| crystal | method | remark | average vF [10⁵ m/s] |
|---|---|---|---|
| CsCl-type HfOs | GGA-PBEsol | doubtful | 6.962 |